Simulation summary

1. Ga2CuAsS2 (I-4m2), N_S center: r²SCAN with HSE06 band edges (remark: further charges may be stable) transition level above valence band (0/-1) 0.56 eV, transition level below conduction band (0/-1) 0.60 eV